HSE06 hybrid DFT run on Sc₃RhO₆ [R-3, rhombohedral] finished: calculated minimum vertical gap between the valence and conduction bands = 3.85 eV
HSE06 hybrid DFT run on Ca₃GaAs₃ [Pnma, orthorhombic] finished: calculated minimum vertical gap between the valence and conduction bands = 1.02 eV, calculated E_g^SOC = 0.94 eV, density = 3.98 g/cm^3, E_hull (compound itself excluded from the hull) = -34 meV/atom; vs measured: density = 4.02 g/cm³ (orthorhombic, calculated from X-ray cell)
HSE06 hybrid DFT run on Li₂In₃SbO₈ [R-3m, rhombohedral] finished: calculated minimum vertical gap between the valence and conduction bands = 3.81 eV, calculated E_g^SOC = 3.69 eV
HSE06 hybrid DFT run on Rb₂CdGeSe₄ [Fddd, orthorhombic] finished: calculated minimum vertical gap between the valence and conduction bands = 3.07 eV, calculated E_g^SOC = 2.95 eV
HSE06 hybrid DFT run on Hg₂SnSiP₄ [I-4, tetragonal] finished: calculated minimum vertical gap between the valence and conduction bands = 1.20 eV, calculated E_g^SOC = 1.19 eV, density = 6.03 g/cm^3, E_hull (compound itself excluded from the hull) = 7 meV/atom
HSE06 hybrid DFT run on anti-K2NiF4-type Ca₄Sb₂O finished: calculated minimum vertical gap between the valence and conduction bands = 1.84 eV
HSE06 hybrid DFT run on Pr2PtO4 [Cmce] (remark: 4f levels left out) finished: calculated minimum vertical gap between the valence and conduction bands = 2.05 eV
HSE06 hybrid DFT run on CaAgP [P6₃/mmc, hexagonal] finished: calculated minimum vertical gap between the valence and conduction bands = 0.88 eV, calculated E_g^SOC = 0.81 eV